Computed values

Formula & Case & Method & Remark & E$_{seg}$,min (from a bulk Cu substitutional site, negative if bound) [eV] \\
\hline
Nb at the fcc Cu Σ5 (210)[001] symmetric tilt GB & one solute per 0.86 nm² of boundary area & DFT (PBEsol) & the same calculation in r2SCAN missed its lab check & -0.65 \\